With r2SCAN+rVV10, we obtain for the reaction PH3 → PH2* + H* (with the H going to the surface's O, opening one of the surface's Si-O bonds) on methylated a-SiO2 (SiOCH model) with 2.8 Si-CH3 and 1.4 OH per nm² (supercell area of 1.45 nm²) (remark: this method missed its lab check on barriers; a lower path may exist; one patch of a glass that a learned potential made; the slab may have a lower form) a transition-state energy relative to the adsorbed state of 2.84 eV and a transition-state energy relative to the separated reactants of 2.43 eV.
Calculations on the reaction SnCl4(g) → SnCl3* + Cl* (dissociative adsorption) at two neighbouring rebonded atoms at a step's foot (bare Si and bare Si) on otherwise H-covered Si(001)-2×1 with rebonded SB steps (4.73 nm² cell) with r2SCAN+rVV10 (remark: this method missed its lab check on barriers; no saddle was found) yield an activation energy from the start of the reaction path of 0.00 eV.